First-principles data

orthorhombic AlNb$_{5}$ [No. 65], (010) slab, 20.4 Å film | HSEsol | work function Φ 4.97 eV
trigonal Pb$_{2}$Ti$_{6}$O [No. 164], (10$\bar{1}$0) slab, 20.6 Å film | LDA | work function Φ 4.24 eV
NbCu2 [P6/mmm], (10-10) surface, 11.0 Å film | N12 | work function Φ 4.73 eV
tetragonal CuPd$_{4}$ [No. 139], (110) slab, 5.8 Å film | HSE06 | work function Φ 4.94 eV
Sc2ZnAl2 [P4/mbm], (100) surface, 13.1 Å film | LDA | work function Φ 3.61 eV
monoclinic MoZrTi$_{2}$Se$_{8}$ [No. 12], ultrathin sheet, 1 layer | HSEsol (remark: doubtful: this k-mesh is coarse for a metal) | work function Φ 5.72 eV
Sc5Pd4Zn [P4/mmm], (101) surface, 9.6 Å film | r2SCAN | work function Φ 3.70 eV
L10 PtV, (101) slab, 19.8 Å film | LDA | work function Φ 5.12 eV
orthorhombic Pd$_{4}$Ge [No. 65], (100) slab, 6.0 Å film | PBEsol | work function Φ 4.90 eV
orthorhombic NiLa$_{2}$S [No. 63], (001) slab, 6.2 Å film | HSE06 | work function Φ 2.79 eV
tetragonal Zn$_{8}$Hf [No. 139], (100) slab, 8.3 Å film | r2SCAN | work function Φ 4.36 eV
rhombohedral Ni$_{3}$PdCo [No. 160], (11$\bar{2}$0) slab, 3.8 Å film | r2SCAN | work function Φ 4.42 eV
monoclinic PtTaSe$_{2}$Te$_{2}$ [No. 6], ultrathin sheet, 2 layers | r2SCAN (remark: doubtful) | work function Φ 4.55 eV
BaMg5Au2 [Immm], (100) surface, 10.8 Å film | LDA | work function Φ 2.77 eV
monoclinic PtSeTe [No. 12], (010) slab, 9.9 Å film | r2SCAN | work function Φ 5.10 eV
Y3AsS2 [Immm], (100) surface, 7.9 Å film | rev-vdW-DF2 | work function Φ 3.27 eV
tetragonal Mo$_{3}$Ge$_{2}$Si$_{4}$ [No. 139], (001) slab, 11.9 Å film | PBEsol | work function Φ 4.54 eV
TiNb2As [I-4], (100) surface, 10.2 Å film | HSE06 | work function Φ 3.76 eV
tetragonal WV$_{2}$Si$_{2}$ [No. 127], (100) slab, 16.1 Å film | r2SCAN+SOC | work function Φ 4.68 eV
rhombohedral GaPd$_{2}$La [No. 166], (11$\bar{2}$0) slab, 13.1 Å film | r2SCAN+SOC | work function Φ 3.70 eV
ThCr2Si2-type Ru$_{2}$BaAs$_{2}$, (101) slab, 11.8 Å film | PBEsol | work function Φ 4.27 eV
trigonal RuNb$_{2}$ [No. 164], (10$\bar{1}$0) slab, 11.7 Å film | r2SCAN+SOC | work function Φ 3.86 eV
tetragonal Y$_{3}$Ge$_{2}$ [No. 127], (100) slab, 11.3 Å film | HSE06 | work function Φ 3.01 eV
Mg3Y2Au4 [P-3m1], (10-10) surface, 16.4 Å film | r2SCAN (remark: doubtful: the cells may differ in a second way, such as a distortion that only some of them made, so their differences needn't come from the stated change) | work function Φ 3.44 eV